Within MS2, eta-Cu2In (No. 194) (pressurized to 10 GPa) is found to have a density of states N(E) averaged over approximately E_F ± 0.2 eV of 0.162 states/eV per atom.